DFT results

At the r²SCAN+rVV10 level, the reaction N-H* + SiMe3(NMe2) → N-SiMe3* + HNMe2 (SiMe3(NMe2) = (dimethylamino)trimethylsilane) on amorphous Si$_3$N$_4$ surface with 4.3 NH$_2$ nm⁻² and 4.3 NH nm⁻² (surface cell area 1.16 nm²) (remark: its edge-sharing tetrahedra may be unusually reactive; one patch of a glass that a learned potential made; the slab has a lower form) shows a length of the new Si-N bond in the product of 1.74 Å.